First-principles data

compound	system	method	remark	ground-state multiplicity
gaseous PtBrF5	-	ωB97M-V//ωB97X-D3(BJ)	-	3
gaseous WH2(CH3C(O)O)Cp	-	ωB97M-V//ωB97X-D3(BJ)	-	1
gaseous Ir(CH3N(CH3)NH)F5	-	ωB97M-V//ωB97X-D3(BJ)	spin-contaminated	2
gaseous Mo(SiH3)CpCl2	-	ωB97M-V//ωB97X-D3(BJ)	-	3
gaseous NiOCl2	-	ωB97M-V//ωB97X-D3(BJ)	-	5
gaseous Pd(NH2)(hfac)	name: amido(hexafluoroacetylacetonato)palladium	ωB97M-V//ωB97X-D3(BJ)	-	1
gaseous CoCl2(AsH3)⁻	in loosely held pieces, anion of: (arsine)dichlorocobalt	ωB97M-V//ωB97X-D3(BJ)	-	3